First-principles data

crystal & method & remark & reaction energy for dissociation at 0 K [eV] \\
\hline
the gas-phase dissociation Pt(CO)3(SMe2)⁻ (in loosely held pieces) → Pt(CO)2(SMe2)⁻ + CO & ωB97M-V//ωB97X-D3(BJ) & not checked against measurements & 1.26 \\
gas-phase dissociation Sn(allyl)Cl3⁺ → Sn(allyl)Cl2 + Cl⁺ & ωB97M-V//ωB97X-D3(BJ) & not checked against measurements & 7.60 \\
loss of CF3⁺ from gaseous Nb(CF3)Cl4⁺ to leave neutral NbCl4 & ωB97M-V//ωB97X-D3(BJ) & not checked against measurements & 1.20 \\
dissociation of LaCl3(CO)⁻ into LaCl2(CO) and Cl⁻ in the gas phase & ωB97M-V//ωB97X-D3(BJ) & not checked against measurements & 3.16 \\